Calculated properties

Q: What does r2SCAN+rVV10 give for SiMe4 adsorbed on aminated monoclinic HfO2(001), with 3.8 bridging NH2 and 3.8 bridging OH per nm² (coverage 0.95 × 10¹⁴ cm⁻², molecular state) (remark: the surface is metastable, as it has a lower form)?
A: The net charge of the adsorbed species by Bader partitioning is -0.01 e and the adsorption-induced vacuum level shift is -0.06 eV.

Task: estimate the rev-vdW-DF2 result for CH₃CHOH(ads) on O-precovered Ru(0001) with an O areal density of 9.8 × 10^14 cm⁻² (simulation cell of 1.02 nm² in the surface plane).
Answer: net charge of the adsorbed species by Bader analysis -0.05 e, ΔΦ (after minus before adsorption) -0.67 eV and highest harmonic vibrational frequency of the adsorbate 3514 1/cm

Q: What does rev-vdW-DF2 give for SiHI₂ adsorbed on Si-terminated tetragonal MoSi₂(112) precovered with 9.7 CO per nm² (simulation cell of 1.24 nm² in the surface plane) (remark: the surface itself rearranges; the layer rearranges into a lower form than its reference; an adsorbed state may be short-lived; the layer has a lower arrangement that the search missed; may include a further rebuilding of the surface)?
A: The net charge of the adsorbed species by Bader analysis is 0.12 e, the ΔΦ (after minus before adsorption) is -0.03 eV and the highest harmonic vibrational frequency of the adsorbate is 2139 1/cm.

Q: What does rev-vdW-DF2 give for SiHC(CH3)(NCH3)2 adsorbed on Ni/Si-terminated NiSi(010) (axes b < a < c)?
A: The net charge of the adsorbed species by Bader analysis is -1.17 e, the adsorption-induced work function change at a coverage of one adsorbate per 1.16 nm² is -0.77 eV and the highest harmonic vibrational frequency of the adsorbate is 3036 1/cm.

Q: What does rev-vdW-DF2 give for SiCl₃ adsorbed on the Rh(100) surface (remark: some starts fell apart, so it may be short-lived)?
A: The net charge of the adsorbed species by Bader analysis is 0.05 e, the adsorption-induced work function change at a coverage of one adsorbate per 1.16 nm² is -0.05 eV and the highest harmonic vibrational frequency of the adsorbate is 517 1/cm.

Q: What does rev-vdW-DF2 give for atomic iodine adsorbed on the Al-terminated (110) surface of Al₃Ti with 5.7 preadsorbed Al(CH₃) per nm² (simulation cell of 1.4 nm² in the surface plane) (remark: the layer has a lower arrangement that the search missed; the search may have missed a lower arrangement of the layer)?
A: The net charge of the adsorbed species by Bader analysis is -0.67 e, the ΔΦ (after minus before adsorption) is 0.16 eV and the highest harmonic vibrational frequency of the adsorbate is 101 1/cm.

Q: What does r2SCAN+rVV10 give for Ta(NtBu)(NEt2)3 adsorbed on bare AlN(10-10) (coverage 0.59 × 10¹⁴ cm⁻², molecular state) (remark: partly dissociated, with a bond stretched by over 18%)?
A: The net charge of the adsorbed species by Bader partitioning is -0.37 e and the adsorption-induced vacuum level shift is -0.81 eV.